{"compound": "oxygen vacancy (V_O) in low-density amorphous InGaZnO4 (ρ = 4.75 g/cm³)", "system": "averaged over O sites coordinated by 3 Ga", "method": "r²SCAN", "remark": "a learned potential made the glass; not checked against measurements", "E − ⟨E⟩ over O sites at q = +2 [eV]": 0.19}